Crystal, Space group, System, Functional, Remark, Result, expt.
Sr2AsCl, "R-3m, No. 166", "(11-20) slab, 8.9 Å film", HISS, -, calculated band gap 1.71 eV, -
La2Ag2O5, "C2/m, No. 12", "(100) slab, 18.4 Å film", r2SCAN-L, -, workfunction 4.69 eV, -
dimanganese nitride (Mn2N), "P-31m, No. 162", -, rev-vdW-DF2, -, N(E) within ~0.4 eV of EF 0.826 states/eV per atom; spin polarisation in the vicinity of the Fermi level 6.54 %; max. atomic spin moment ms 2.077 Bohr magnetons, "Mn2N (orthorhombic, Pbcn): ordered moment 1.6 μB (for Mn, 120 K)"
ordered BaSe0.8Te0.2, "Immm, No. 71", -, HSE06, -, calculated smallest direct gap 2.668 eV, -
IrSnSe4, "C2/m, No. 12", "sulfur substitutional on selenium (next to 1 Ir and 2 Sn), 1 in 24", r2SCAN+D3(BJ), -, substitutional energy -0.20 eV, -
Co2ZnSn4, "R-3m, No. 166", "neutral zinc on the cobalt site, 28-atom cell, from the pure elements", GAM, doubtful: it includes the strain energy of another functional's geometry, formation enthalpy 0.80 eV, -
Cs2AuCuTeSe, "P1, No. 1", -, r²SCAN, -, atomic volume 41.2 A^3/atom, -
Hf4Cu4Ge2Si2BiSb3, "Fmm2, No. 42", -, LDA, doubtful: it includes the strain energy of another functional's geometry, formation energy from the elements -0.25 eV/atom, -
ScHfZr6, "P-6m2, No. 187", "molybdenum substitutional on zirconium (site 1 of 2), 1 in 18", r²SCAN, doubtful, substitutional energy 1.13 eV, -
LaAu4AgGa2, "R-3m, No. 166", -, r²SCAN, -, N(E) within ~0.2 eV of EF 0.337 states/eV per atom, -
B2NP, "Pmn2_1, No. 31", -, r2SCAN+D3(BJ)-ATM, -, conduction-band effective mass 0.62 m0, -
Hf5Fe4Cu, "P4/mmm, No. 123", "(101) slab, 6.1 Å film", r²SCAN, -, N(E) within ~0.2 eV of EF 0.671 states/eV per atom, -
Sc10Sb3Te3, "P-62m, No. 189", "lutetium substitutional on scandium (next to 3 Sb, 2 Sc and 3 Te), 1 in 20", r²SCAN, -, "unit-cell parameter a 8.505 Å; unit cell dimension c 5.859 Å; ⟨dNN⟩ (dopant site, 8-fold coordination) 3.027 Å; change in average atomic volume 0.693 %", -
Sc2GeSb2Te7, P-3m1, "neutral O interstitial, 36-atom cell", rVV10, -, calculated largest eigenvalue gap in the neighborhood of the Fermi level 0.295 eV; calculated HOMO-LUMO energy gap ΔEHL 0.295 eV, -
Ti4ZnAl11, P4mm, "Ga substituting for Al (site 6 of 7), 9.09% Ga", optB86b-vdW, -, N(E) within ~0.4 eV of EF 0.362 states/eV per atom, -
Hf3ZrN, "Pm-3m, No. 221", "neutral zirconium on the hafnium site, 35-atom cell, from the pure elements", mBEEF, doubtful: it includes the strain energy of another functional's geometry, formation enthalpy -0.08 eV, -
ordered Ga0.875Al0.125P0.5As0.5, "R3m, No. 160", "neutral arsenic monovacancy (site 1 of 4), 48-atom cell, from the pure elements", HSE06, doubtful: it includes the strain energy of another functional's geometry, formation enthalpy 3.75 eV, -
CrMo2CN2, "P-6m2, No. 187", "(11-20) slab, 8.5 Å film", PBEsol, -, workfunction 4.43 eV, -
Cs2InBr5, I4mm, -, PET-OMat-S+D3(BJ) (machine-learned potential), -, elastic modulus C44 3.45 GPa; frequency of the highest optical mode at Γ in the computed cell 208.9 cm⁻¹; Poisson's ratio (Voigt–Reuss–Hill average) 0.355; polycrystalline longitudinal elastic wave velocity vl 1.947 km s⁻¹; vt (polycrystal) 0.923 km s⁻¹; Debye temperature from elastic constants 89.35 K, -
Ta4W3, "R-3m, No. 166", "vanadium substitutional on tantalum (next to 5 Ta and 3 W), 1 in 16", r²SCAN, -, "unit-cell parameter a 4.558 Å; unit cell dimension c 19.58 Å; ⟨dNN⟩ (dopant site, 8-fold coordination) 2.753 Å; change in average atomic volume -0.846 %", -
Ru4Ni, "Immm, No. 71", "(001) slab, 13.1 Å film", r²SCAN, -, N(E) within ~0.2 eV of EF 1.049 states/eV per atom, -
Co2AuS4, "I4_1/amd, No. 141", -, HSE12s+SOC, -, N(E) within ~0.4 eV of EF 0.291 states/eV per atom, -
WMo2STe5, "Cm, No. 8", -, HSE06, -, calculated band gap 1.23 eV, -
HfTiNi2, R-3m, "(11-20) surface, 8.3 Å film", HSE06, -, N(E) within ~0.2 eV of EF 0.464 states/eV per atom, -
CaYIr4, "F-43m, No. 216", "lutetium substitutional on yttrium, 1 in 4", r²SCAN, -, substitutional energy 0.06 eV, -
BaAu2VSe4, I222, "(010) surface, 7.8 Å film", BEEF-vdW, -, total magnetic moment per atom 0.12 μB/atom, -
ordered Na0.5Li0.5Ag2Cl3, "Cmmm, No. 65", -, PBEsol, -, average nearest-neighbor distance around Li (CN = 6) 2.678 Å, -
LiSc2NbO6, "R3, No. 146", "titanium substitutional on niobium, 1 in 4", HISS, -, calculated largest eigenvalue gap in the neighborhood of the Fermi level 4.559 eV; calculated HOMO-LUMO energy gap ΔEHL 1.201 eV; M_tot per cell 1 Bohr magnetons, -
MoIr2Rh4Ga, "P4/mmm, No. 123", -, r²SCAN, -, N(E) within ~0.4 eV of EF 0.640 states/eV per atom; Hill-averaged shear modulus GH 144.7 GPa; VRH Young's modulus 371.4 GPa; elastic modulus C11 517.4 GPa; elastic modulus C12 127.8 GPa; elastic modulus C13 207.2 GPa, -
Co5NiAl6, "P2/m, No. 10", -, MACE-MPA-0 (machine-learned potential), -, atomic volume 11.7 A^3/atom, -
Ir2Ni12CuAg, "Cmmm, No. 65", -, PBEsol+DMFT, -, max. long-lived d moment (PM state) 0.310 Bohr magnetons; highest instantaneous on-site magnetic moment of the d electrons 1.046 Bohr magnetons; quasiparticle mass enhancement 1/Z 1.902, -
TiIrO4, "Pmn2_1, No. 31", "neutral iridium on the titanium site, 48-atom cell", r²SCAN, -, average outward movement of the atoms coordinating the defect site 0.031 Å; largest host-atom relaxation distance 0.060 Å, -